rev-vdW-DF2 predicts that the reaction Si2H6* + Cl* → SiH3SiH2* + HCl* on Ru/Si-terminated CsCl-type RuSi(110) precovered with 7.2 Cl per nm² (surface cell area 0.97 nm²) (remark: this method missed its lab check on clean surfaces' barriers; the surface itself rearranges; the layer rearranges into a higher form than its reference, and a lower one may exist; the barrier may be far too high, as the path may not begin at the reactant's lowest pose) has an activation barrier with respect to the separately adsorbed reactants of 1.45 eV.
rev-vdW-DF2 gives CoH(ad) + H(ad) → Co(ad) + H2(ad) on Co/Si-terminated CoSi2(110) (remark: this method missed its lab check; only an estimate, as no saddle converged) an activation barrier with respect to the separately adsorbed reactants of 0.36 eV.
optB88-vdW//rev-vdW-DF2 gives Rh(CH2CHCH2)* + O* -> Rh* + CH2CH(CH2)O* on rhodium(100) (remark: the same calculation in rev-vdW-DF2 missed its lab check; the saddle is only one stage's, and another may be higher; DFT didn't follow the whole path) an activation barrier with respect to the separately adsorbed reactants of 1.56 eV.
r2SCAN+rVV10//rev-vdW-DF2 gives the conversion of adsorbed Ir(chd) plus adsorbed O into adsorbed Ir plus adsorbed cyclo[CH(O)CHCH2CH2CHCH] on iridium (100) (chd: 1,3-cyclohexadiene) (remark: the same calculation in rev-vdW-DF2 missed its lab check; the saddle is only one stage's, and another may be higher; DFT didn't follow the whole path) an activation barrier with respect to the separately adsorbed reactants of 2.21 eV.
rev-vdW-DF2 gives the surface reaction Al(N(CH3)2)(ad) + H(ad) → Al(ad) + HN(CH3)2(ad) on Al-terminated Ni2Al3 (10-11) (remark: this method missed its lab check; the saddle is only one stage's, and another may be higher; DFT didn't follow the whole path) an activation barrier with respect to the separately adsorbed reactants of 1.59 eV.
RPBE//rev-vdW-DF2 predicts that the HfF4* + H* → HfF3* + HF* step on the (100) surface of HfN with mixed Hf/N termination (remark: a lower path, on which other bonds change too, may exist; freeing the products takes more than this barrier; a lower minimum lies just before the saddle; only an estimate, as no saddle converged; a reactant or product has no intact minimum) has an activation barrier with respect to the separately adsorbed reactants of 2.60 eV.
r2SCAN+rVV10//rev-vdW-DF2 gives the surface reaction of adsorbed SiH4 with adsorbed Br, giving adsorbed SiH3 and HBr, on Si-terminated tetragonal WSi2(112) carrying 6.4 pre-adsorbed Br per nm² (surface cell area 1.24 nm²) (remark: the same calculation in rev-vdW-DF2 missed its lab check on clean surfaces' barriers; the surface itself rearranges; the layer rearranges into a higher form than its reference, and a lower one may exist; the layer has a lower arrangement that the search missed; the barrier may be too high, as the path starts above the reactants' lowest state) an activation barrier with respect to the separately adsorbed reactants of 2.50 eV.
r2SCAN+rVV10//rev-vdW-DF2 predicts that Al(CH3)3Cl* + RuCl(CO)3* → Ru(CH3)Cl(CO)3* + Al(CH3)2Cl* on RuAl(110) (Al/Ru termination) (remark: the same calculation in rev-vdW-DF2 missed its lab check; the barrier may be far too high, as the path may not begin at the reactant's lowest pose; only an estimate, as no saddle converged; the slab's lower magnetic state isn't used) has an activation barrier with respect to the separately adsorbed reactants of 1.46 eV.
optB88-vdW//rev-vdW-DF2 gives the Langmuir–Hinshelwood step Ti(CH3)Cl3* + H* → Ti(CH3)Cl2* + HCl* on H-precovered (17.1 H per nm²), Al-terminated Al3Ti(110) (surface cell area 1.4 nm²) (remark: the same calculation in rev-vdW-DF2 missed its lab check on clean surfaces' barriers; the barrier may be too high, as the path starts above the reactants' lowest state; the surface itself rearranges; the layer rearranges into a higher form than its reference, and a lower one may exist; the search may have missed a lower arrangement of the layer; a lower path, on which other bonds change too, may exist) an activation barrier with respect to the separately adsorbed reactants of 2.36 eV.
rev-vdW-DF2 gives the Langmuir–Hinshelwood step Si3H8* + Cl* → SiH3SiH2SiH2* + HCl* on Cl-precovered (8.7 Cl per nm²), Si-terminated NiSi2(111) (surface cell area 1.15 nm²) (remark: this method missed its lab check on clean surfaces' barriers; the surface itself rearranges; the layer rearranges into a higher form than its reference, and a lower one may exist; the barrier may be too high, as the path starts above the reactants' lowest state; only an estimate, as no saddle converged) an activation barrier with respect to the separately adsorbed reactants of 2.43 eV and an E_a,rev (from separately adsorbed products) of 1.79 eV.
r2SCAN+rVV10//rev-vdW-DF2 gives the Langmuir–Hinshelwood step NbI5* + H* → NbI4* + HI* on H-precovered (9.8 H per nm²), Si-terminated NbSi2(10-12) (surface cell area 1.53 nm²) (remark: the same calculation in rev-vdW-DF2 missed its lab check on clean surfaces' barriers; the surface itself rearranges; the layer rearranges into a higher form than its reference, and a lower one may exist; the barrier may be too high, as the path starts above the reactants' lowest state) an activation barrier with respect to the separately adsorbed reactants of 1.83 eV.
rev-vdW-DF2 gives the elementary step SiH4* + F* ⟶ SiH3* + HF* on F-precovered Ru(0001) at 11.8 F per nm² (surface cell area 1.02 nm²) (remark: this method missed its lab check on clean surfaces' barriers; the barrier may be too high, as the path starts above the reactants' lowest state; only an estimate, as no saddle converged) an activation barrier with respect to the separately adsorbed reactants of 1.59 eV.
rev-vdW-DF2 predicts that the reaction MoO2F2* + B* → MoO2F* + BF* on Mo(110) precovered with 23.2 B per nm² (1.12 nm² cell) (remark: this method missed its lab check on clean surfaces' barriers) has an activation barrier with respect to the separately adsorbed reactants of 1.16 eV and a TS energy shift, covered minus clean surface, gas-referenced of 2.09 eV.
optB88-vdW//rev-vdW-DF2 predicts that the reaction ScBr3* + Si* → ScBr2* + SiBr* on Sc/Si-terminated ScSi(010) (axes c < a < b) (remark: the same calculation in rev-vdW-DF2 missed its lab check) has an activation barrier with respect to the separately adsorbed reactants of 1.71 eV.
r2SCAN+rVV10//rev-vdW-DF2 predicts that TiCl4* + SiCl3* → TiCl3* + SiCl4* on Ti5Si3(0001) (Si/Ti termination) (remark: the same calculation in rev-vdW-DF2 missed its lab check; run without spin, with rev-vdW-DF2's change with spin added; the program warned about an electronic state; a much lower path may exist; only an estimate, as no saddle converged; further bonds break past the saddle) has an activation barrier with respect to the separately adsorbed reactants of 2.12 eV.
optB88-vdW//rev-vdW-DF2 gives the reaction Ni(Me-amd)2* + H* → Ni(Me-amd)* + HMe-amd* on Al/Ni-terminated NiAl(110) precovered with 11.0 H per nm² (1.64 nm² cell, HMe-amd: N,N'-dimethylacetamidine, Me-amd: N,N'-dimethylacetamidinate) (remark: the same calculation in rev-vdW-DF2 missed its lab check on clean surfaces' barriers; the barrier may be far too high, as the path may not begin at the reactant's lowest pose; the surface itself rearranges; the layer rearranges into a higher form than its reference, and a lower one may exist; the path's real top is probably higher; the barrier may be too low, as DFT didn't follow the whole path; a lower path may have been missed; only an estimate, as no saddle converged) an activation barrier with respect to the separately adsorbed reactants of 2.38 eV.
RPBE//rev-vdW-DF2 gives the reaction of adsorbed cyclo[C(O)CH2CH2CCHCH2CH2CH] with adsorbed O to adsorbed cyclo[C(O)CCH2CH2CHCCH2CH2] and OH on Pt(111) an activation barrier with respect to the separately adsorbed reactants of 1.05 eV.
rev-vdW-DF2 predicts that the Langmuir–Hinshelwood step NH3* + F* → NH2* + HF* on Si-terminated ZrSi2(021) (axes c < a < b) (remark: this method missed its lab check) has an activation barrier with respect to the separately adsorbed reactants of 1.04 eV.
optB88-vdW//rev-vdW-DF2 gives Si3H8* + F* -> SiH3SiH2SiH2* + HF* on Si/Ti-terminated C54 TiSi2 (131) (lattice parameters a < b < c) (remark: the same calculation in rev-vdW-DF2 missed its lab check; only an estimate, as no saddle converged; further bonds break past the saddle) an activation barrier with respect to the separately adsorbed reactants of 2.02 eV.
RPBE//rev-vdW-DF2 predicts that the reaction Sc(Me-amd)Cp2* + H* → Sc(Me-amd)(Cp)* + CpH* on Al/Sc-terminated Al3Sc(111) precovered with 6.9 H per nm² (2.03 nm² cell, Me-amd: N,N'-dimethylacetamidinate) (remark: the layer rearranges into a higher form than its reference, and a lower one may exist; the search may have missed a lower arrangement of the layer; the barrier may be too low, as DFT didn't follow the whole path; DFT didn't follow the whole path; the saddle is mainly another motion than the bond's breaking) has an activation barrier with respect to the separately adsorbed reactants of 1.49 eV.
RPBE//rev-vdW-DF2 predicts that the elementary step CH3NC(CH3)NC* + O* → CH2NC(CH3)NC* + OH* on Co(0001) has an activation barrier with respect to the separately adsorbed reactants of 1.50 eV.
rev-vdW-DF2 predicts that the Langmuir–Hinshelwood step Si3H8* + Cl* → SiH3SiH2SiH2* + HCl* on Cl-precovered (8.9 Cl per nm²), Si-terminated Mo3Si(110) (surface cell area 1.35 nm²) (remark: this method missed its lab check on clean surfaces' barriers; the layer rearranges into a higher form than its reference, and a lower one may exist; the barrier may be too high, as the path starts above the reactants' lowest state) has an activation barrier with respect to the separately adsorbed reactants of 3.29 eV.
rev-vdW-DF2 gives the reaction Al(CH3)2BrCl* + ZrBr3* → Zr(CH3)Br3* + Al(CH3)BrCl* on Al-terminated D023-ZrAl3(110) (remark: this method missed its lab check; further bonds break past the saddle) an activation barrier with respect to the separately adsorbed reactants of 1.36 eV.
optB88-vdW//rev-vdW-DF2 predicts that the reaction MoOCl4* + SiCl3* → MoOCl3* + SiCl4* on Si-terminated Mo5Si3(110) (remark: the same calculation in rev-vdW-DF2 missed its lab check; the barrier may be too low, as DFT didn't follow the whole path; a much lower path may exist) has an activation barrier with respect to the separately adsorbed reactants of 1.23 eV.